Calculated properties

Task: estimate the DFT (r2SCAN) result for RbTmMo2O8 (C2/c) (remark: 4f levels left out).
Answer: theoretical direct gap Eg^dir 3.53 eV

Task: estimate the r2SCAN+rVV10 result for Ra6Se5S (C2/m).
Answer: EFG tensor eigenvalue Vzz for S 0.035 ×10²¹ V/m², electric field gradient asymmetry η at the sulfur nucleus 0.10, absolute value of eQV_zz/h at the sulfur nucleus 0.059 MHz and highest pure quadrupole resonance frequency of sulfur 0.030 MHz

Q: What does DFT (r2SCAN) give for Mg4Ir7Ge6 (Im-3m)?
A: The intraband plasma frequency is 2.64 eV, the Fermi velocity vF (rms) is 3.10 ×10⁵ m/s and the ρ·λ is 25.3 ×10⁻¹⁶ Ω m².

Task: estimate the r2SCAN+U result for NaLa2CoO6 (P21/c).
Answer: shortest Co–O distance 1.84 Å, shortest Na–O distance 2.20 Å and shortest La–O distance 2.43 Å